Calculated properties

otherwise H-covered Si(001)-2×1, reaction SbH3(g) → SbH2* + H* (dissociative adsorption) at the two atoms of one dimer (bare Si and bare Si), 2.36 nm² cell by RPBE//r²SCAN+rVV10 (remark: not checked against measurements) -> adsorption energy before reaction (negative if bound) -0.26 eV, reaction energy (from the separated reactants to the product) -2.13 eV
OH-terminated SiO2(101) (α-cristobalite, single silanols, 4.9 OH nm⁻²), etch step (*O)3HfF + HCl(g) → (*O)2HfClF···*OH (HCl adding across the Hf-O back bond; Hf in place of the reacting Si atom), 1.63 nm² cell by RPBE//r²SCAN+rVV10 (remark: not checked against measurements; a lower adsorbed state, with the proton already passed, may exist) -> adsorption energy before reaction (negative if bound) 0.01 eV